Calculated properties

LuBiTe3 (R-3m) / r²SCAN+rVV10 / E<sub>form</sub>: -0.9 eV atom⁻¹